Computed values

Formula; Theory; Average volume per atom [Å^3/atom]
K2NiF4-type Sr₂HfO₄; SevenNet-0 (machine-learned potential); 15.5
L21 MnNi₂Si; r2SCAN meta-GGA; 11.4